{"formula": "hexagonal Li₃As", "sg": "P6₃/mmc", "case": "uniaxially strained by +3% along [0001], zero transverse strain", "xc": "B3LYP", "computed minimum direct band gap [eV]": 2.888}